crystal & functional & result \\
\hline
rhombohedral MgPSe$_3$(0001) on top of cubic GaN(111)A & r2SCAN+rVV10 with HSE06 band edges & hole barrier from MgPSe$_3$ into GaN 1.49 eV; electron barrier from GaN into MgPSe$_3$ 1.49 eV \\
cubic MgO(100) on top of cubic ZnAl$_2$O$_4$(100) & r2SCAN+rVV10 with HSE06 band edges & hole barrier from MgO into ZnAl$_2$O$_4$ 1.63 eV; electron barrier from ZnAl$_2$O$_4$ into MgO 2.28 eV \\
trigonal SrSb$_2$O$_6$(10$\bar{1}$2) on top of cubic In$_2$O$_3$(100) & r2SCAN+rVV10 with HSE06 band edges & hole barrier from SrSb$_2$O$_6$ into In$_2$O$_3$ -0.507 eV; electron barrier from In$_2$O$_3$ into SrSb$_2$O$_6$ 1.75 eV \\
cubic ZnS(100) on top of orthorhombic BaI$_2$(100) & r2SCAN+rVV10 with HSE06 band edges & hole barrier from ZnS into BaI$_2$ 0.396 eV; electron barrier from BaI$_2$ into ZnS -0.0965 eV \\